Computed values

We ran SevenNet-l3i5 (machine-learned potential) on Ca2TaNb3Ru6 (I4mm) and found that its shear modulus (Hill average) is 42.38 GPa, its Young's modulus (Hill average) is 114.4 GPa, its highest zone-centre vibration of the computed cell is 230.2 cm⁻¹, its energy of mixing from CaNb2Ru3 and CaTa2Ru3 in the P4/mmm structure is -3.372 meV/atom, its Poisson's ratio (Hill average) is 0.350 and its longitudinal speed of sound in a polycrystal is 4.476 km/s.
When Sn substituting for Sb in Na2ScSbSe4 (P2/m) (1 in 4) is calculated with r²SCAN, the substitution energy is -0.15 eV.
We ran HSE on the neutral V_P defect (next to 4 Mn) in tetragonal La₂Mn₃RhP₄ (#115) (30-atom supercell, elemental reference states) (remark: doubtful: it includes the strain energy of another functional's geometry) and found that its formation energy is -10.07 eV.
When the Hg_Al defect in monoclinic H₆AlO₄I (#15) (1/4 substitution) is calculated with HSE, the lattice constant a is 9.674 Å, the lattice constant b is 14.51 Å, the lattice constant c is 5.484 Å, the mean distance from the doped site to its 6 nearest neighbours is 2.260 Å and the change in volume per atom is 6.450 %.
When monoclinic RhCo (#10) is calculated with GGA-PBEsol, the magnetic moment is 0.97 μB/atom.
We ran HISS on the (010) surface of Sc2V2O7 (C2/m) (13.3 Å film) and found that its largest spin moment on one atom is 0.823 μB.
When a neutral Sr interstitial in SrRuAlO6 (P312) (27-atom cell) is calculated with GGA-PBEsol, the density of states within about 0.4 eV of the Fermi level is 0.394 states/eV per atom, the spin polarisation near the Fermi level is 45.77 %, the net spin moment of the cell is 4.922 μB and the largest spin moment on one atom is 0.880 μB.
When rhombohedral Ta₅Ti₃C₈ (#160) is calculated with HISS, the density of states within about 0.4 eV of the Fermi level is 0.222 states/eV per atom.
When the (001) tetragonal Mg₂Ni₄C surface (#141) (5.6 Å thick layer) is calculated with GGA-PBEsol, the density of states within about 0.2 eV of the Fermi level is 0.811 states/eV per atom.
When tetragonal Mg₂GaHg₅Te₈ (#121) (large pair separation) is calculated with DFT-LDA (remark: doubtful: it includes the strain energy of another functional's geometry), the interaction energy of the pair (negative for attraction) is 0.288 eV.
We ran HSE on rhombohedral Ta₃V₃CrGa (#146) and found that its density of states within about 0.4 eV of the Fermi level is 0.736 states/eV per atom and its energy of mixing from V6CrGa and Ta6CrGa in the Pm-3 structure is 97.86 meV/atom.
We ran GGA-PBEsol on the (100) tetragonal Y₄InSe₃ surface (#139) (11.6 Å thick layer) and found that its surface energy is 0.65 J/m2.
When orthorhombic FePt₅Ni₆ (#71) is calculated with r²SCAN, the density of states within about 0.4 eV of the Fermi level is 0.972 states/eV per atom, the spin polarisation near the Fermi level is -59.45 % and the largest spin moment on one atom is 3.330 μB.
We ran LDA (VWN) on a (001) film of Cu₂Al (≈11 Å thick, Al → In substitution at the outermost Al sites) and found that its calculated band gap is 0.00 eV.
When the neutral V_Sc defect in orthorhombic LaSc₂BiO₆ (#25) (simulation box of 30 atoms) is calculated with HSE, the calculated widest gap near the Fermi level is 2.870 eV, the calculated gap between filled and empty levels is 2.870 eV, the net spin moment of the cell is 1 μB and the largest spin moment on one atom is 0.597 μB.
We ran GGA-PBEsol on monoclinic Au₈InSn₂ (#12) (remark: without LO-TO splitting) and found that its highest zone-center phonon is 138 cm-1.
We ran DFT-LDA on the Co_Cu defect in hexagonal BaCuSn (#187) (1/8 substitution) (remark: doubtful: it includes the strain energy of another functional's geometry) and found that its substitution energy is 0.84 eV.
We ran r2SCAN+SOC on the (111) cubic Rb₂WBr₆ surface (#225) (6.0 Å thick layer) and found that its calculated band gap is 0.00 eV.
When the (110) monoclinic Ca₄O₃F₂ surface (#12) (12.6 Å thick layer) is calculated with DFT-LDA, the calculated band gap is 2.51 eV.
When the (001) cubic Mn surface (#223) (11.5 Å thick layer) is calculated with GGA-PBEsol (remark: doubtful), the density of states within about 0.2 eV of the Fermi level is 1.526 states/eV per atom, the spin polarisation near the Fermi level is 2.34 % and the largest spin moment on one atom is 3.395 μB.
We ran r²SCAN on the Sn_Co defect (12-fold site) in hexagonal Co₂Al₅ (#194) (1/8 substitution) and found that its density of states within about 0.4 eV of the Fermi level is 0.353 states/eV per atom.
We ran r2SCAN+rVV10 on tetragonal Be₂Zn₃SSe₄ (#119) and found that its electron effective mass is 0.21 m_e.
When the (100) surface of BaCuGe3 (I4mm) (6.8 Å film) is calculated with r²SCAN, the mean distance to the nearest neighbour is 2.678 Å, the distance between the film's outermost nuclei is 4.699 Å and the shortest distance between two atoms is 2.397 Å.
We ran BEEF-vdW on monoclinic Sb₂AsS₂ (#12) and found that its density of states within about 0.4 eV of the Fermi level is 0.035 states/eV per atom.